DFT results

At the r2SCAN level, the Al–Ga complex (Al_Si–Ga_Si) in diamond cubic silicon (No. 227) (lowest-energy configuration for each charge state) shows a P_min (q = 0), lowest principal value of the elastic dipole tensor P_ij (P > 0 for expansion) of -3.1 eV, a median of the three elastic dipole tensor eigenvalues for the defect with charge 0 (positive when the crystal tends to expand) of 10.1 eV and a largest principal value of the elastic dipole tensor in charge state 0 (positive for lattice expansion) of 10.1 eV.
According to r2SCAN, H in an interstitial position (H_i) in wurtzite beryllium oxide (in the most stable geometry along its diffusion pathway) (remark: not checked against measurements) has a minimum principal component of the elastic dipole tensor, charge state -1, Fermi level at the valence band maximum (positive for expansion) of 8.1 eV, an intermediate principal component of the defect elastic dipole in charge state -1, Fermi energy at the valence-band maximum, positive for a defect that expands the host of 9.9 eV and a largest elastic dipole eigenvalue at charge -1, Fermi energy at the valence-band maximum (positive if the lattice expands) of 9.9 eV.
At the r2SCAN level, the C–H complex (C_Si–H_i) in 4H-silicon carbide (lowest-energy configuration for each charge state) (remark: not checked against measurements) shows a P_min (q = 0), lowest principal value of the elastic dipole tensor P_ij (P > 0 for expansion) of -12.7 eV, a median of the three elastic dipole tensor eigenvalues for the defect with charge 0 (positive when the crystal tends to expand) of -10.5 eV and a largest principal value of the elastic dipole tensor in charge state 0 (positive for lattice expansion) of 11.9 eV.
At the r2SCAN level, a vacancy on the Zn sublattice (V_Zn) in zinc-blende ZnS (No. 216) (lowest-energy configuration for each charge state) (remark: not checked against measurements) shows a P_min (q = 0), lowest principal value of the elastic dipole tensor P_ij (P > 0 for expansion) of -4.4 eV, a median of the three elastic dipole tensor eigenvalues for the defect with charge 0 (positive when the crystal tends to expand) of 1.6 eV and a largest principal value of the elastic dipole tensor in charge state 0 (positive for lattice expansion) of 3.6 eV.
At the DD-r2SCAN level, substitutional Hf on the In site (Hf_In) in cubic indium oxide (lowest-energy configuration for each charge state) (remark: not checked against measurements) shows a minimum principal component of the elastic dipole tensor, charge state +1, Fermi level at the valence band maximum (positive for expansion) of -1.3 eV, an intermediate principal component of the defect elastic dipole in charge state +1, Fermi energy at the valence-band maximum, positive for a defect that expands the host of -1.0 eV and a largest elastic dipole eigenvalue at charge +1, Fermi energy at the valence-band maximum (positive if the lattice expands) of -0.6 eV.
According to HSE06, Cl on O's site next to a vacancy of O in cubic Y2O3 (Ia-3) (in the lowest form on its migration path) (remark: a rival form or path lies close; not checked against measurements) has a minimum principal component of the elastic dipole tensor, charge state +3, Fermi level at the valence band maximum (positive for expansion) of 6.4 eV, an intermediate principal component of the defect elastic dipole in charge state +3, Fermi energy at the valence-band maximum, positive for a defect that expands the host of 15.2 eV and a largest elastic dipole eigenvalue at charge +3, Fermi energy at the valence-band maximum (positive if the lattice expands) of 17.7 eV.
At the DD-r2SCAN level, substitutional Cu on the Ga site (Cu_Ga) in wurtzite gallium nitride (lowest-energy configuration for each charge state) (remark: not checked against measurements) shows a minimum principal component of the elastic dipole tensor, charge state +1, Fermi level at the valence band maximum (positive for expansion) of -1.0 eV, an intermediate principal component of the defect elastic dipole in charge state +1, Fermi energy at the valence-band maximum, positive for a defect that expands the host of 1.7 eV and a largest elastic dipole eigenvalue at charge +1, Fermi energy at the valence-band maximum (positive if the lattice expands) of 1.7 eV.
According to HSE06, a P self-interstitial (P_i) in zinc-blende indium phosphide (No. 216) (lowest-energy configuration for each charge state) has a P_min (q = 0), lowest principal value of the elastic dipole tensor P_ij (P > 0 for expansion) of 5.8 eV, a median of the three elastic dipole tensor eigenvalues for the defect with charge 0 (positive when the crystal tends to expand) of 8.0 eV and a largest principal value of the elastic dipole tensor in charge state 0 (positive for lattice expansion) of 16.2 eV.
At the r2SCAN level, Mn on Ru's site in hcp Ru (P63/mmc) (remark: the same calculation in PBEsol missed its lab check) shows a minimum principal component of the elastic dipole tensor (positive = expansive) of -1.2 eV, a P_2, elastic dipole tensor eigenvalue with P_1 ≤ P_2 ≤ P_3 (positive for expansion) of -1.2 eV and an elastic dipole tensor, max. principal value (> 0 for expansion) of 0.4 eV.
At the DD-r2SCAN level, the B–Li complex (B_Al–Li_Al) in wurtzite aluminum nitride (lowest-energy configuration for each charge state) (remark: not checked against measurements) shows a minimum principal component of the elastic dipole tensor, charge state -1, Fermi level at the valence band maximum (positive for expansion) of -14.6 eV, an intermediate principal component of the defect elastic dipole in charge state -1, Fermi energy at the valence-band maximum, positive for a defect that expands the host of -5.7 eV and a largest elastic dipole eigenvalue at charge -1, Fermi energy at the valence-band maximum (positive if the lattice expands) of -1.9 eV.
At the r2SCAN level, substitutional Y on the Al site (Y_Al) in α-alumina (lowest-energy configuration for each charge state) (remark: not checked against measurements) shows a P_min (q = 0), lowest principal value of the elastic dipole tensor P_ij (P > 0 for expansion) of 13.7 eV, a median of the three elastic dipole tensor eigenvalues for the defect with charge 0 (positive when the crystal tends to expand) of 25.0 eV and a largest principal value of the elastic dipole tensor in charge state 0 (positive for lattice expansion) of 25.0 eV.
According to HSE06, the As–H complex (As_B–H_i) in cubic boron arsenide (No. 216) (lowest-energy configuration for each charge state) (remark: not checked against measurements) has a minimum principal component of the elastic dipole tensor, charge state +1, Fermi level at the valence band maximum (positive for expansion) of 17.0 eV, an intermediate principal component of the defect elastic dipole in charge state +1, Fermi energy at the valence-band maximum, positive for a defect that expands the host of 17.0 eV and a largest elastic dipole eigenvalue at charge +1, Fermi energy at the valence-band maximum (positive if the lattice expands) of 21.5 eV.
At the HSE06 level, the Mg–N complex (Mg_Hf–N_O) in ferroelectric orthorhombic hafnium oxide (lowest-energy configuration for each charge state) (remark: the supercell may bias an open shell's anisotropy; not checked against measurements) shows a minimum principal component of the elastic dipole tensor, charge state +2, Fermi level at the valence band maximum (positive for expansion) of -2.2 eV, an intermediate principal component of the defect elastic dipole in charge state +2, Fermi energy at the valence-band maximum, positive for a defect that expands the host of 5.0 eV and a largest elastic dipole eigenvalue at charge +2, Fermi energy at the valence-band maximum (positive if the lattice expands) of 12.8 eV.
At the DD-r2SCAN level, substitutional P on the O site (P_O) in rock-salt magnesium oxide (lowest-energy configuration for each charge state) (remark: the supercell may bias an open shell's anisotropy; not checked against measurements) shows a minimum principal component of the elastic dipole tensor, charge state +1, Fermi level at the valence band maximum (positive for expansion) of 17.4 eV, an intermediate principal component of the defect elastic dipole in charge state +1, Fermi energy at the valence-band maximum, positive for a defect that expands the host of 17.4 eV and a largest elastic dipole eigenvalue at charge +1, Fermi energy at the valence-band maximum (positive if the lattice expands) of 27.9 eV.
At the DD-r2SCAN level, C on O's site next to Ti on Ga's site in beta-Ga2O3 (C2/m) (in its lowest form at each charge) (remark: not checked against measurements) shows a minimum principal component of the elastic dipole tensor, charge state -1, Fermi level at the valence band maximum (positive for expansion) of 10.1 eV, an intermediate principal component of the defect elastic dipole in charge state -1, Fermi energy at the valence-band maximum, positive for a defect that expands the host of 12.0 eV and a largest elastic dipole eigenvalue at charge -1, Fermi energy at the valence-band maximum (positive if the lattice expands) of 13.0 eV.
According to r2SCAN, the In–vacancy complex (In_W–V_W) in alpha-tungsten (in the most stable geometry along its diffusion pathway) (remark: the same calculation in PBEsol missed its lab check) has a minimum principal component of the elastic dipole tensor (positive = expansive) of -10.1 eV, a P_2, elastic dipole tensor eigenvalue with P_1 ≤ P_2 ≤ P_3 (positive for expansion) of -1.7 eV and an elastic dipole tensor, max. principal value (> 0 for expansion) of -1.7 eV.
According to HSE06, the Si–vacancy complex (Si_Ga–V_In) in IGZO (InGaZnO4) (No. 10) (ordered cation sublattice, most stable configuration taken separately for each charge state) (remark: not checked against measurements) has a minimum principal component of the elastic dipole tensor, charge state -2, Fermi level at the valence band maximum (positive for expansion) of -5.5 eV, an intermediate principal component of the defect elastic dipole in charge state -2, Fermi energy at the valence-band maximum, positive for a defect that expands the host of -4.4 eV and a largest elastic dipole eigenvalue at charge -2, Fermi energy at the valence-band maximum (positive if the lattice expands) of -0.7 eV.
According to r2SCAN, the F–F complex (F_O–F_O) in HZO (HfZrO4) (No. 7) (ordered alloy, lowest-energy configuration for each charge state) (remark: not checked against measurements) has a minimum principal component of the elastic dipole tensor, charge state -2, Fermi level at the valence band maximum (positive for expansion) of -3.9 eV, an intermediate principal component of the defect elastic dipole in charge state -2, Fermi energy at the valence-band maximum, positive for a defect that expands the host of 8.5 eV and a largest elastic dipole eigenvalue at charge -2, Fermi energy at the valence-band maximum (positive if the lattice expands) of 18.7 eV.
According to r2SCAN, the C–C complex (C_i–C_i) in cubic diamond (carbon) (lowest-energy configuration for each charge state) has a P_min (q = 0), lowest principal value of the elastic dipole tensor P_ij (P > 0 for expansion) of 23.9 eV, a median of the three elastic dipole tensor eigenvalues for the defect with charge 0 (positive when the crystal tends to expand) of 56.9 eV and a largest principal value of the elastic dipole tensor in charge state 0 (positive for lattice expansion) of 84.6 eV.
At the HSE06 level, the F–vacancy complex (F_O–V_O) in cubic scandium oxide (No. 206) (lowest-energy configuration for each charge state) (remark: not checked against measurements) shows a minimum principal component of the elastic dipole tensor, charge state +1, Fermi level at the valence band maximum (positive for expansion) of 0.3 eV, an intermediate principal component of the defect elastic dipole in charge state +1, Fermi energy at the valence-band maximum, positive for a defect that expands the host of 1.1 eV and a largest elastic dipole eigenvalue at charge +1, Fermi energy at the valence-band maximum (positive if the lattice expands) of 2.8 eV.
At the DD-r2SCAN level, the C–P complex (C_Si–P_Si) in beta-silicon nitride (lowest-energy configuration for each charge state) (remark: not checked against measurements) shows a minimum principal component of the elastic dipole tensor, charge state +1, Fermi level at the valence band maximum (positive for expansion) of -26.2 eV, an intermediate principal component of the defect elastic dipole in charge state +1, Fermi energy at the valence-band maximum, positive for a defect that expands the host of -14.9 eV and a largest elastic dipole eigenvalue at charge +1, Fermi energy at the valence-band maximum (positive if the lattice expands) of 0.2 eV.
According to DD-r2SCAN, La on Hf's site in HfSiO4 (I41/amd) (in its lowest form at each charge) (remark: not checked against measurements) has a minimum principal component of the elastic dipole tensor, charge state -1, Fermi level at the valence band maximum (positive for expansion) of 27.8 eV, an intermediate principal component of the defect elastic dipole in charge state -1, Fermi energy at the valence-band maximum, positive for a defect that expands the host of 27.8 eV and a largest elastic dipole eigenvalue at charge -1, Fermi energy at the valence-band maximum (positive if the lattice expands) of 28.5 eV.
According to r2SCAN, substitutional Co on the Cu site (Co_Cu) in khatyrkite (copper dialuminide) (remark: not checked against measurements) has a minimum principal component of the elastic dipole tensor (positive = expansive) of -3.6 eV, a P_2, elastic dipole tensor eigenvalue with P_1 ≤ P_2 ≤ P_3 (positive for expansion) of -2.0 eV and an elastic dipole tensor, max. principal value (> 0 for expansion) of -2.0 eV.
At the r2SCAN level, substitutional Ti on the Mo site (Ti_Mo) in alpha-molybdenum disilicide (No. 139) (remark: not checked against measurements) shows a minimum principal component of the elastic dipole tensor (positive = expansive) of -0.4 eV, a P_2, elastic dipole tensor eigenvalue with P_1 ≤ P_2 ≤ P_3 (positive for expansion) of -0.4 eV and an elastic dipole tensor, max. principal value (> 0 for expansion) of 6.5 eV.